First-principles data

* regular network Ga-O bond near the interface of a-InGaZnO4 with an a-HfO2 overlayer, 1.4 Å into the amorphous InGaZnO4 from interface 1, total charge 0, reaction: among the atoms of Ga-O + H2, a step that breaks Ga-H, Ga-H and O-H and forms Ga-H, Ga-H and O-H: r2SCAN (remark: one path at one site in one model; not checked against measurements) initial-state energy relative to the isolated neutral site and gas-phase H2 1.03 eV, final-state energy on the reaction path, measured from the unreacted neutral site and isolated H2 0.62 eV
* amorphous HfO2 on amorphous SiO2, O atom (bonded to 3 Hf at 1.99 to 2.07 Å; 3.7 Å from the defect's centre; 3.3 Å into the amorphous HfO2 from the interface) at an O vacancy (charge 0; 5.5 Å into the amorphous HfO2 from the interface) in a stack: HSE06 (remark: one small model of the interface) q_O (IAO, ground state) -0.69 e